First-principles data

Q: What does r2SCAN meta-GGA give for SrAg6Ge2 (P4/mmm)?
A: The reflectance at 450 nm is 59 %, the reflectance at 550 nm is 59 %, the reflectance at 633 nm is 60 % and the reflectance at 650 nm is 60 %.

Task: estimate the r2SCAN meta-GGA result for monoclinic CuBSe$_{2}$ (C2/m).
Answer: reflectance at 450 nm 17 %, reflectance at 550 nm 18 %, reflectance at 633 nm 38 % and reflectance at 650 nm 40 %